Calculated properties

orthorhombic Si₂BAs [Pna2₁, orthorhombic]
functional: r²SCAN
density: 3.64 g/cm³
energy above competing phases: 19 meV/atom

tetragonal LaFe₂Si₂ [I4/mmm, tetragonal]
functional: r²SCAN
density: 5.94 g/cm³
cohesive energy: 5.00 eV/atom
states at Fermi level: 0.532 per eV per atom

NaLi3Ca3B21AsF [P4/mmm]
functional: r2SCAN+rVV10
density: 2.50 g/cm³
energy above competing phases: 51 meV/atom
cohesive energy: 5.56 eV/atom
states at Fermi level: 0.04 per eV per atom

triclinic ZnCO₃·5H₂O [P-1, triclinic]
functional: r2SCAN+rVV10
density: 2.32 g/cm³
energy above competing phases: 25 meV/atom
cohesive energy: 3.96 eV/atom

TaGe9 [Pmma]
functional: r²SCAN
density: 6.67 g/cm³
energy above competing phases: 120 meV/atom
cohesive energy: 4.23 eV/atom
states at Fermi level: 0.16 per eV per atom

cubic Pd₂S [I-43d, cubic]
functional: r2SCAN+rVV10
density: 8.46 g/cm³
energy above competing phases: 52 meV/atom
cohesive energy: 4.28 eV/atom
states at Fermi level: 0.32 per eV per atom

ZrTi2C [C2/m]
functional: r²SCAN
density: 5.32 g/cm³
energy above competing phases: 31 meV/atom
cohesive energy: 6.20 eV/atom
states at Fermi level: 0.60 per eV per atom

triclinic CaLaThB₃N₆ [P-1, triclinic]
functional: r2SCAN+rVV10
density: 5.94 g/cm³
energy above competing phases: 16 meV/atom
cohesive energy: 6.63 eV/atom

Cu2MoO3 [P21/m], no spin
functional: r²SCAN
density: 5.91 g/cm³
cohesive energy: 4.98 eV/atom
states at Fermi level: 0.187 per eV per atom

monoclinic Li₄Cr₃Nb₂V₃O₁₆ [Cm, monoclinic]
functional: r2SCAN+U
density: 4.50 g/cm³
energy above competing phases: 6 meV/atom

orthorhombic V₂Pd₂Pt [Immm, orthorhombic]
functional: r²SCAN
density: 11.73 g/cm³
energy above competing phases: 31 meV/atom
cohesive energy: 5.07 eV/atom
states at Fermi level: 0.81 per eV per atom

rhombohedral Mg₃SbP [R3m, rhombohedral]
functional: r2SCAN+rVV10
density: 2.96 g/cm³
energy above competing phases: 36 meV/atom
cohesive energy: 2.97 eV/atom

orthorhombic Y₂Mn₄GaGe₃ [Amm2, orthorhombic]
functional: r²SCAN
density: 6.29 g/cm³
energy above competing phases: 2 meV/atom
cohesive energy: 4.13 eV/atom
states at Fermi level: 0.58 per eV per atom

Pt4Si [Pmma]
functional: r²SCAN
density: 17.44 g/cm³
energy above competing phases: 2 meV/atom
cohesive energy: 5.96 eV/atom
states at Fermi level: 0.63 per eV per atom

monoclinic Li₅N [C2/m, monoclinic], spin polarization neglected
functional: r²SCAN
density: 0.98 g/cm³
cohesive energy: 2.34 eV/atom
states at Fermi level: 0.11 per eV per atom

monoclinic IrAsS₃ [Cc, monoclinic]
functional: r2SCAN+rVV10
density: 6.05 g/cm³
energy above competing phases: 137 meV/atom
cohesive energy: 4.27 eV/atom

orthorhombic Sr₂Y₂O₅ [Cmcm, orthorhombic]
functional: r²SCAN
density: 5.16 g/cm³
energy above competing phases: 42 meV/atom
cohesive energy: 6.33 eV/atom

LiMnSe2 [Fd-3m]
functional: r²SCAN
density: 4.85 g/cm³
energy above competing phases: 14 meV/atom
cohesive energy: 3.47 eV/atom
states at Fermi level: 0.40 per eV per atom

triclinic Zn₃FeO₄ [P1, triclinic]
functional: r2SCAN+U
density: 5.49 g/cm³
energy above competing phases: 26 meV/atom
states at Fermi level: 0.03 per eV per atom

orthorhombic Al₂Ge₃N₄ [Cmc2₁, orthorhombic]
functional: r²SCAN
density: 4.57 g/cm³
energy above competing phases: 111 meV/atom
cohesive energy: 4.90 eV/atom

monoclinic Sc₂SnO₄ [P2₁/c, monoclinic]
functional: r2SCAN+rVV10
density: 4.56 g/cm³
energy above competing phases: 52 meV/atom
cohesive energy: 6.49 eV/atom

orthorhombic LaLuTe₃ [Pnma, orthorhombic]
functional: r2SCAN+rVV10
density: 7.41 g/cm³
energy above competing phases: 31 meV/atom
cohesive energy: 4.96 eV/atom

tetragonal molybdenum monocarbide [I4₁md, tetragonal]
functional: r²SCAN
density: 8.67 g/cm³
energy above competing phases: 22 meV/atom
cohesive energy: 6.76 eV/atom
states at Fermi level: 0.14 per eV per atom
measured: MoC (phase not stated): density 9.15 g/cm³ (298 K)

monoclinic Cu₂Al₂O₅ [P2/c, monoclinic]
functional: r²SCAN
density: 4.86 g/cm³
energy above competing phases: 40 meV/atom
cohesive energy: 5.38 eV/atom

triclinic TeSO [P-1, triclinic]
functional: r2SCAN+rVV10
density: 4.32 g/cm³
energy above competing phases: 85 meV/atom
cohesive energy: 3.33 eV/atom

Cu3ScO6 [P63mc]
functional: r²SCAN
density: 5.12 g/cm³
cohesive energy: 4.65 eV/atom

orthorhombic BiCrGeO₅ [Pbam, orthorhombic]
functional: r2SCAN+U
density: 7.35 g/cm³
energy above competing phases: 2 meV/atom

triclinic NaTlRhMo₂O₃(PO₄)₃ [P-1, triclinic]
functional: r2SCAN+U
density: 4.70 g/cm³
energy above competing phases: 43 meV/atom

Co5Si3 [I4/mcm]
functional: r²SCAN
density: 7.25 g/cm³
energy above competing phases: 68 meV/atom
cohesive energy: 5.00 eV/atom
states at Fermi level: 0.31 per eV per atom

orthorhombic Ni₂FeF₇ [C222₁, orthorhombic]
functional: r2SCAN+U
density: 4.48 g/cm³
energy above competing phases: 25 meV/atom

Hg4PoTe3 [P-43m]
functional: r2SCAN+rVV10
density: 8.14 g/cm³
energy above competing phases: 9 meV/atom
cohesive energy: 1.74 eV/atom
states at Fermi level: 0.01 per eV per atom

Mo4TcO14 [R-3m]
functional: r2SCAN+U
density: 4.18 g/cm³
energy above competing phases: 15 meV/atom
states at Fermi level: 0.06 per eV per atom